Calculated properties

r²SCAN+rVV10 gives Cs6Ga17Ge4As13 [F-43m] a net magnetization of 0.00 Bohr magnetons per atom. r²SCAN+U gives the (111) surface of Rb2NaCrF6 [Fm-3m] an IP of 4.26 eV. r²SCAN+rVV10 predicts that Sc20O19 [I4/m, No. 87] has a bulk modulus B of 185 GPa. DFT-HSE06 gives Al7TiV7BO28 [P1, No. 1] a volume of 11.1 Å3/atom. r²SCAN+rVV10 predicts that Np2Te3 [R-3m, No. 166] has a formation energy per atom of -1.25 eV atom⁻¹. DFT-HSE06 predicts that Zn2TiO4 [R-3, No. 148] has a calculated E_gap of 5.13 eV. Experimentally, Zn2TiO4 (cubic inverse spinel, Fd-3m) has an optical gap of 3.56 eV (direct Tauc plot, phase assigned within multiphase powder, diffuse reflectance Tauc plot). DFT-r2SCAN gives Li2Sc2W3TeO16 [P2, No. 3] a clamped-ion permittivity ε∞ computed with the r2SCAN functional of 4.32. r²SCAN+U predicts that Al3WMo4O20 [P-1, No. 2] (remark: the magnetic order is undecided) has a maximum local magnetic moment of 0.73 μ_B, a μ0M of 0.00 T and an energy change from FM to the most stable non-FM ordering of -1 meV per magnetic atom.